DFT results

[r2SCAN meta-GGA] titanium trialuminide (I4/mmm, tetragonal), iron diffusing by the vacancy mechanism, substitutional on the Al site, paired with V_Al (remark: this method missed its lab check; an upper bound): Q at fixed vacancy concentration = 0.92 eV
[optB86b-vdW on r2SCAN geometries] titanium mononitride (Fm-3m, cubic), zinc diffusing by the vacancy mechanism, substitutional on the N site, paired with V_N (remark: the same calculation in r2SCAN missed its lab check): Q at fixed vacancy concentration = 2.78 eV
[RPBE on r2SCAN geometries] NiAl (Pm-3m), Zr migration by the vacancy mechanism, on Al's site, paired with a vacancy of Al (remark: the same calculation in r2SCAN missed its lab check; an upper bound): Q at fixed vacancy concentration = 1.43 eV
[RPBE on r2SCAN geometries] Mo2N (I41/amd), W migration by the vacancy mechanism, on Mo's site, paired with a vacancy of Mo (remark: the same calculation in r2SCAN missed its lab check; the host's order may not be its lowest; the perfect host can distort, which makes this less sure; the ideal crystal is unstable in this method; may not be converged with the cell's size; a lower path may be missing): Q at fixed vacancy concentration = 2.74 eV
[optB86b-vdW on r2SCAN geometries] moly disilicide (I4/mmm, tetragonal), tantalum diffusing by the vacancy mechanism, substitutional on the Mo site, paired with V_Mo (remark: the same calculation in r2SCAN missed its lab check; may not be converged with the cell's size; a structure wasn't relaxed in its final electronic state; an upper bound): Q at fixed vacancy concentration = 5.94 eV
[optB86b-vdW on r2SCAN geometries] TaSi2 (P6222), Mo migration by the vacancy mechanism, on Ta's site, paired with a vacancy of Ta (remark: the same calculation in r2SCAN missed its lab check; an upper bound; a lower path may be missing): Q at fixed vacancy concentration = 5.38 eV
[r2SCAN meta-GGA] molybdenum hemicarbide (Pbcn, orthorhombic), copper diffusing by the vacancy mechanism, Mo-site substitution plus Mo vacancy, a < c < b cell convention (remark: this method missed its lab check): Q at fixed vacancy concentration = 2.51 eV
[r2SCAN meta-GGA] Nb2N (P-31m), Mo migration by the vacancy mechanism, on Nb's site, paired with a vacancy of Nb (remark: this method missed its lab check; a lower path may be missing): Q at fixed vacancy concentration = 3.04 eV